Calculated properties

Compound, Case, Theory, Remark, Result
O on C's site with added H near the interface of nitrided SiO2 on the polar faces of 4H-SiC, "3.3 Å into the 4H-SiC from interface 1, the Si face, (0001), of 4H-SiC against nitrided SiO2", r2SCAN meta-GGA, one site in one model; this method missed its lab check, Si-H bond length (charge state +1) 1.467 Å; harmonic Si-H stretch wavenumber (charge state +1) 2246 cm-1; anharmonic Si-H stretch wavenumber (charge state +1) 2199 cm-1; harmonic Si-D stretch wavenumber (charge state +1) 1616 cm-1; anharmonic Si-D stretch wavenumber (charge state +1) 1591 cm-1
near-interfacial B_Si defect with H incorporated in Si4O5N2-on-Si(001), 1.1 Å into the Si from interface 1, r2SCAN meta-GGA, one site in one model; this method missed its lab check, Si-H bond length (charge state 0) 1.521 Å; harmonic Si-H stretch wavenumber (charge state 0) 1903 cm-1; anharmonic Si-H stretch wavenumber (charge state 0) 1789 cm-1; harmonic Si-D stretch wavenumber (charge state 0) 1369 cm-1; anharmonic Si-D stretch wavenumber (charge state 0) 1310 cm-1
O vacancy with added 2 H near the interface of Hf0.5Zr0.5O2/SiO2 on Si(001), "0.1 Å into the amorphous SiO2 from interface 2, the first interface of SiO2 with Hf0.5Zr0.5O2", r2SCAN meta-GGA, one site in one model; this method missed its lab check, Si-H bond length (charge state 0) 1.490 Å; harmonic Si-H stretch wavenumber (charge state 0) 2142 cm-1; anharmonic Si-H stretch wavenumber (charge state 0) 2069 cm-1; harmonic Si-D stretch wavenumber (charge state 0) 1541 cm-1; anharmonic Si-D stretch wavenumber (charge state 0) 1503 cm-1